DFT results

Q: What does DFT-HSE06 give for CoFe4Ni3 in C2 (remark: doubtful: it includes the strain energy of another functional's geometry)?
A: The heat of formation is -0.10 eV/atom.